First-principles data

r²SCAN+rVV10 gives a loss peak (mostly the bend of OH bonded to Si) in the infrared difference spectrum (after less before, reacting groups only, field normal to the surface, 20 cm-1 line width) of the step Zn-O-H* + HfCl4 → Zn-O-HfCl3* + HCl (earlier: ZnMe2 binds at O-H and loses Me as CH4, then H2O replaces the grafted group's Me with OH, releasing CH4) on α-cristobalite SiO2(101) with 4.9 single silanols per nm² (1.6 nm² cell) (remark: not checked against measurements; the product may have lower forms) an integrated IR intensity of a single line as high as the loss peak, per cell of 17 km/mol.
r²SCAN+rVV10 predicts that a loss peak (mostly the O-H stretch of weakly hydrogen-bonded OH bonded to Ga) in the infrared difference spectrum (after less before, reacting groups only, field normal to the surface, 20 cm-1 line width) of the step O-GaMe2* + H2O → O-GaMe(OH)* + CH4 (earlier: GaMe3 binds at O-H and loses Me as CH4) on amorphous InGaZnO4 surface carrying 6.9 × 10¹⁴ OH/cm² (simulation cell of 1.2 nm²) (remark: not checked against measurements; one small patch, and a learned potential made the glass; the product may have lower forms) has an integrated IR intensity of a single line as high as the loss peak, per cell of 1.2 km/mol.